Computed values

Hf2Bi3Sb3 [Cm] was studied in SCAN (remark: doubtful: it includes the strain energy of another functional's geometry), where its energy relative to the composition-weighted average of HfBi3 and HfSb3 in their Cmcm forms equals 14.84 meV per atom.